Simulation summary

H$_{2}$O adsorbate on Rh(211) predosed with 1.7 hfac per square nanometre (1.78 nm² cell, hfac: hexafluoroacetylacetonate) was studied in rev-vdW-DF2 (remark: the layer rearranges into a lower form than its reference; the search may have missed a lower arrangement of the layer), where its net atoms-in-molecules (AIM) charge of the adsorbate equals 0.11 e, its adsorption-induced work function change equals -0.17 eV and its highest adsorbate normal-mode frequency (harmonic approximation) equals 3610 cm⁻¹.
Within r²SCAN-D4//ωB97X-D3(BJ), the product complex of the gas-phase abstraction Rh(Me-amd)(CO)2 + F → Rh(CH3NC(CH3)NCH2)(CO)2 + HF (doublet; Me-amd: N,N'-dimethylacetamidinate) (remark: not checked against measurements) is found to have a H(298 K) − ΣH(free reactants, 298 K) of -266.7 kJ mol⁻¹.
Within r2SCAN, an I$_{\mathrm{i}}$ center in nickel silicide NiSi in No. 62 (I replaces Si, displaced Si sits on a Ni site, displaced Ni goes off-lattice (lowest-energy site), 5 Ni/3 Si neighbours) is found to have a q$_{Bader}$(I) of -0.08 e and a volume of the I atom's Bader basin of 20.3 Å^3.
A (10$\bar{1}$0) slab of tantalum nitride TaN in No. 189 (ε-phase structure, 18.0 Å slab, relaxed in the 1×1 cell, cut between atomic planes 1.50 Å apart, with Ta and N outermost on one side and Ta on the other, on the side cut with Ta outermost, for the Ta atom 1.36 Å below the outermost atom) was studied in r2SCAN (remark: r2SCAN probably overstates the clean faces' magnetism; may depend on the slab's thickness), where its outward relaxation relative to the bulk-terminated position equals -0.02 angstrom, its lateral displacement relative to the bulk-terminated position equals 0.01 angstrom, its QTAIM atomic charge equals 2.01 e, its d$_{min}$(Ta-N) equals 2.152 angstrom and its on-site magnetic moment m equals 0.01 μ_B.
A N$_{\mathrm{O}}$ center in o-HfO$_{2}$ in No. 29 (charge +3, at a 3-fold site of O, C1 symmetry, local vibrational mode: the highest of 2, mainly a stretch of O-N) was studied in RPBE at r²SCAN's lattice (remark: its lab check passed, but had no case like this), where its ω$_{harm}$ equals 908 cm⁻¹.
An O atom (bonded to 3 In and 1 Zn; to 2 In and 1 Zn without the defect; 3.17 Å from the defect) at interstitial H (charge -1; as a hydroxyl; nearest metals Zn at 2.4 Å, Zn at 2.4 Å, Zn at 2.5 Å, In at 2.5 Å and In at 3.1 Å) in amorphous In-Zn oxide (In:Zn = 5:1) was studied in r2SCAN (remark: such values missed their lab check; a learned potential made the glass; metals trap two of the electrons, and in HSE06 such forms are almost never as stable as charge +1; includes a lasting rearrangement of the glass), where its ¹⁷O NMR quadrupolar coupling parameter C_Q equals -1.80 MHz and its quadrupolar asymmetry parameter η$_{Q}$ equals 0.83.
A freestanding [110]-oriented nanowire, 1.09 nm in diameter, of Nb in No. 229 (24 atoms per unit cell, T = 300 K, transport along the wire axis) was studied in PBEsol + non-self-consistent spin-orbit coupling on rescaled r²SCAN geometries (remark: not checked against measurements; functionals differ widely on its moments), where its conductivity ratio σ/σ$_{bulk}$ assuming equal, constant relaxation times equals 0.295.
Within ωB97M-V//r²SCAN+rVV10, the reaction O-H* + Co(acac)3 → O-Co(acac)2* + Hacac (first ligand exchange) on α-cristobalite SiO2(101) with 4.9 single silanols per nm² (1.63 nm² cell) (remark: r2SCAN+rVV10 missed its lab check on barriers; a structure isn't fully relaxed; its electronic state is in doubt; the saddle may be that of another motion) is found to have an E$_{a}$ from the adsorbed state of 1.49 eV, a saddle-point energy relative to the separated reactants of 0.01 eV and a ΔE‡_rev (adsorbed products) of 1.29 eV.
An Ag$_{\mathrm{i}}$ center in ordered Mg$_{0.5}$Zn$_{0.5}$Se in No. 115 (ordered alloy) was studied in r²SCAN+rVV10 with HSE06 band edges (remark: a lower state may be missing; a further charge may be stable), where its most positive stable charge state equals 1 e and its q$_{min}$ (lowest stable charge state) equals -1 e.
Within harmonic transition-state theory on rev-vdW-DF2, adsorbed AlH$_{2}$Cl → adsorbed AlH$_{2}$ + adsorbed Cl on θ-CuAl$_{2}$(101) with Al/Cu termination (remark: this method missed its lab check on barriers) is found to have a log10 of the forward rate constant in s⁻¹ at 200 °C of 10.6, a log10 of the forward rate constant in s⁻¹ at 300 °C of 11.0, a log10 of the forward rate constant in s⁻¹ at 400 °C of 11.3, a log10 k$_{b}$ (s⁻¹ per site, unit coverages) at 300 °C of 11.2 and a log10 γ at 300 °C, γ = reaction probability per gas-surface collision of 0.0.
Within r2SCAN, a Na$_{\mathrm{V}}$ center in vanadium aluminum carbide V$_{2}$AlC in No. 194 is found to have a magnetic moment on the Na atom of 0 μ_B, a relaxation volume of 8.0 Å^3, a d$_{min}$(Na-C) of 2.24 angstrom, a d$_{min}$(Na-Al) of 2.66 angstrom and a d$_{min}$(Na-V) of 2.91 angstrom.
Within HSE06, a vacancy of P next to interstitial H in zinc-blende InP in F-43m (charge +1, spin 1/2, about Cs symmetry, nucleus: P with 4 In at 2.56 Å, 6.54 Å from the atom with the most spin) (remark: this charge is never the stable one; the isotropic part lacks core polarization) is found to have a ³¹P HFC A$_{xx}$ (principal value of smallest magnitude) of 24.4 MHz, an intermediate-magnitude principal value of the ³¹P hyperfine tensor of 24.7 MHz and a strongest principal phosphorus-31 hyperfine coupling of 36.9 MHz.
An N atom (in C16H40N4Ta, which has no bond to the surface; bonded to C and Ta) of reacted Ta(NtBu)(NEt2)3 (turned into C16H40N4Ta (with H from the slab, with no bond to the surface)) on 1 ML H(fcc)/Ru(0001) (adsorbed at a surface density of 0.63 × 10¹⁴ per cm²) was studied in r²SCAN on r²SCAN+rVV10 geometries (remark: other products may be lower), where its Bader effective charge of nitrogen in the ground state equals -1.26 e.
S-site-doped 2H-MoS$_{2}$ (P63/mmc) with an atomic ratio F/(S + F) of 1% (3.7×10²⁰ cm⁻³) (bulk layered crystal, periodic neutral dopants, undoped r2SCAN+rVV10 lattice, site symmetry m, no SOC) was studied in LAK on r²SCAN+rVV10 geometries (remark: not checked against measurements; another form is close in energy, and other methods may prefer it), where its electron–dopant scattering potential (rms matrix element × cell volume) for states 0.79 Å⁻¹ apart and 0.01 eV from the band edge equals 54 eV Å³.
C on O's site in monoclinic ZrO2 in P21/c (on the O site with 3 Zr neighbours at a mean 2.09 Å, net spin 0 μB at charge +4 and 1 μB at charge +3) was studied in HSE06 (remark: it has rearranged away from the named sites), where its (4+/3+) charge transition level above the VBM equals 2.60 eV and its (4+/3+) charge transition level below the CBM equals 2.69 eV.
Within r2SCAN, a freestanding [2$\bar{1}$$\bar{1}$0]-oriented nanowire, 1.18 nm in diameter, of Pt-Al compound Pt$_{2}$Al$_{3}$ in No. 164 (29 atoms/cell, cell formula Al$_{17}$Pt$_{12}$) (remark: partly reconstructed from the ideal cut) is found to have a mean relative bond-length change Δd/d$_{0}$ on relaxing the ideal bulk-truncated structure of -1.0 % and a largest center-to-center distance between atoms across the nanowire of 11.6 angstrom.
Within ωB97M-V//r²SCAN+rVV10, the reaction YCl* + 2 F* → YF2Cl(g) at the added Y atom (originally bonded to 6 F) on YF$_{3}$(010) slab with one more YF$_{3}$ unit (surface unit cell of 1.66 nm²) (remark: not checked against measurements) is found to have a desorption energy (E$_{des}$) of the etch product of 3.39 eV.
An O atom (bonded to 3 Ga; 3.97 Å from the defect) at an O vacancy holding one H (charge +1; as H on metal; the missing O was bonded to 2 Ga and 1 Zn; nearest metals Ga at 1.9 Å, Zn at 2.0 Å, Ga at 2.5 Å, Ga at 2.5 Å and Zn at 3.5 Å) in amorphous oxide of Ga and Zn in the atomic ratio 2:1 was studied in r2SCAN (remark: not checked against measurements; a learned potential made the glass; includes a lasting rearrangement of the glass; without the cell's charged background, about 0.2 eV higher per unit of positive charge; with the core hole its sign may differ), where its O 1s XPS binding energy shift (initial-state approximation) referenced to the mean of all O sites in the defect-free film equals 0.17 eV and its ΔE$_{B}$(O 1s, initial state) with respect to the same site in the defect-free cell equals 0.26 eV.
Within r2SCAN, ScN in Fm-3m (in tension along [110], other stresses relaxed) is found to have a stiffness of the softest long-wavelength acoustic mode at a tensile strain of 5% of 100.1 GPa.
Within rev-vdW-DF2 on r²SCAN+rVV10 geometries, lone Zr atom on a substrate-free pristine 1T-PtS$_{2}$ single layer (remark: the same calculation in r2SCAN+rVV10 missed its lab check; at its deepest site the atom has taken the place of one Pt, which it pushed off) is found to have a depth of the deepest binding site below the free-atom energy (positive if bound) of 7.93 eV.
As on Si's site next to Cl on C's site in 4H-SiC in P63mc (on the hexagonal site of C and the hexagonal site of Si, net spin 1 μB at charge +1 and 0 μB at charge 0) was studied in HSE06 (remark: depends on the cell's size), where its mass-weighted structural difference ΔQ = (Σ m$_{i}$ ΔR_i²)^½ between charge states +1 and 0 equals 0.99 amu^½ Å and its maximum atomic displacement between charge states +1 and 0 equals 0.14 angstrom.
Within PBEsol on r²SCAN geometries, interstitial Li in Mo2C in Pbcn (remark: not checked against measurements) is found to have a dissolution energy of Li, referenced to bulk Li of 2.96 eV.
Within r²SCAN+rVV10, an O atom (in CHO2; bonded to C, and to La of the surface; accepting 3 H bonds from O) of reacted HCOOH (split into CHO2 (on La) and H (on O)) on hydroxyl-terminated hexagonal La$_{2}$O$_{3}$(0001) with a surface OH density of 10.0 nm⁻² (adsorbed at a surface density of 0.83 × 10¹⁴ per cm²) (remark: one of several forms of this termination; the surface is metastable, as it has a lower form; other products may be lower) is found to have a bonded O–C distance of 1.28 angstrom, a length of the O-La bond to the substrate of 2.65 angstrom, a minimum H···A hydrogen-bond distance with this atom as acceptor A and O as donor of 1.99 angstrom and a height along the surface normal, measured from the adsorbate-free slab's topmost heavy atom of 0.9 angstrom.
An O atom (neighbours Ga at 1.85 Å (which has 4 O), Zn at 1.93 Å (4 O), Zn at 2.09 Å (3 O), Zn at 2.13 Å (3 O); 3.22 Å from the defect) at an O vacancy (charge 0; the missing O was bonded to 1 Ga and 3 Zn; nearest metals Zn at 1.5 Å, Zn at 1.6 Å, Zn at 1.9 Å, Ga at 1.9 Å and Zn at 3.7 Å) in amorphous oxide of Ga and Zn in the atomic ratio 1:1 (broadening width 1 eV, energies corrected to reproduce the experimental peak in ZnO) was studied in r²SCAN with half a core hole (remark: such values missed their lab check; a learned potential made the glass), where its O K-edge absorption onset at a cross section of 0.25 Mb equals 532.07 eV, its normalized first moment of the O K-edge XAS spectrum over 528–548 eV equals 539.21 eV, its O K-edge XAS peak position (1st of 3 peaks) equals 534.1 eV, its O K-edge NEXAFS peak energy (2nd peak out of 3) equals 538.2 eV and its oxygen K-edge NEXAFS peak position (3rd peak out of 3) equals 542.6 eV.
Within transition-state theory with Eckart tunneling on ωB97M-V//ωB97X-D3(BJ), the gas-phase ligand exchange SiF4 + SiCl4 → SiClF3 + SiCl3F (remark: not checked against measurements) is found to have a log₁₀ of the rate coefficient in cm³ molecule⁻¹ s⁻¹ at 100 °C in the high-pressure limit of -38.0, a log₁₀ of the rate coefficient in cm³ molecule⁻¹ s⁻¹ at 200 °C in the high-pressure limit of -32.9, a log₁₀ of the rate coefficient in cm³ molecule⁻¹ s⁻¹ at 300 °C in the high-pressure limit of -29.6 and a log₁₀ of the rate coefficient in cm³ molecule⁻¹ s⁻¹ at 400 °C in the high-pressure limit of -27.3.
Within optB88-vdW//rev-vdW-DF2, the conversion of adsorbed W(C$_{2}$H$_{5}$)Cl$_{4}$ and adsorbed hydrogen into adsorbed WCl$_{4}$ and adsorbed C$_{2}$H$_{6}$ on W(110) (remark: the same calculation in rev-vdW-DF2 missed its lab check; only an estimate, as no saddle converged) is found to have an E$_{TS}$ − E$_{IS}$, with the reactants adsorbed separately as the initial state of 1.42 eV.
Within r²SCAN+rVV10, single Zr atom on freestanding 1T-TiS$_{2}$ monolayer with two S vacancies at nearest sites on opposite faces (remark: this method missed its lab check; the empty opening is metastable; at its deepest site the atom has taken the place of one Ti, which it pushed off; a lower state that displaces an atom of the sheet isn't counted) is found to have a depth of the deepest binding site below the free-atom energy (positive if bound) of 6.90 eV, an energy at the most stable site relative to bulk Zr of -0.94 eV and an energy of the most strongly bound site measured from the adatom state on the pristine sheet of -0.52 eV.
Within r²SCAN+rVV10, Ta(NMe2)5 adsorbed on fluorinated bixbyite Y2O3(111), with 3.1 bridging F per nm² (coverage 0.52 per nm², intact) is found to have a surface distortion energy of 0.41 eV, an energy cost of distorting the adsorbate from its free geometry to its adsorbed geometry of 1.40 eV, an interaction energy between the deformed adsorbate and the deformed surface of -3.19 eV and an adsorption energy contribution from nonlocal vdW correlation of -0.94 eV.
Within HISS, substitutional tin (Sn_Ga) with additional fluorine near the a-Al$_{2}$O$_{3}$/a-InGaZnO$_{4}$ heterointerface (0.6 angstroms inside the InGaZnO$_{4}$ (amorphous) from interface 1) (remark: one site in one model; the passivant doesn't stay bonded at the defect; its depth differs with its charge; not checked against measurements) is found to have an energy released on binding a free F atom, with the Fermi level at mid-gap of amorphous InGaZnO$_{4}$ of 2.98 eV and an energy gain on capture of a free F atom (positive if bound), Fermi level at the a-InGaZnO$_{4}$ conduction band minimum of 4.76 eV.
Within HSE06, a Ni$_{\mathrm{Ti}}$ center in anatase TiO$_{2}$ (charge +1, spin 1/2, about Cs symmetry, nucleus: O with 1 Ni at 1.88 Å and 2 Ti at 1.96 to 1.99 Å, 2.6 Å from the atom with the most spin, mean of 2 alike) (remark: a lower, rearranged state exists) is found to have an isotropic hyperfine parameter a for ¹⁷O of -8.51 MHz, an anisotropic part b of the ¹⁷O hyperfine interaction (A∥ = a$_{iso}$ + 2b) of -6.18 MHz, a ¹⁷O NQCC of -7.03 MHz, an electric field gradient asymmetry parameter of 0.17, a net unpaired spin inside the atomic Voronoi polyhedron of 0.030 electrons and a spin-up minus spin-down s occupation in the atom's PAW sphere of 0.001 electrons.
Within r²SCAN+rVV10 with HSE06 band edges, a Ni$_{\mathrm{Mo}}$ center in 2H-MoTe$_{2}$ in No. 194 (remark: not converged with the cell's size; less sure for a partly filled d or f shell; a charge may not be stable; this method missed its lab check) is found to have a (2+/+) charge transition level above the VBM of 0.12 eV and a (2+/+) charge transition level below the CBM of 1.07 eV.
gaseous NbHEt4 (name: tetraethylhydridoniobium) was studied in binary-encounter-Bethe (BEB) theory on G0W0 levels//ωB97X-D3(BJ) (remark: not checked against measurements), where its total ionization cross section at an incident electron energy of 70 eV equals 32.6 Å², its total ionization cross section at an incident electron energy of 100 eV equals 31.2 Å², its total ionization cross section at an incident electron energy of 200 eV equals 24.1 Å², its total ionization cross section at an incident electron energy of 500 eV equals 13.9 Å² and its total ionization cross section at an incident electron energy of 1000 eV equals 8.36 Å².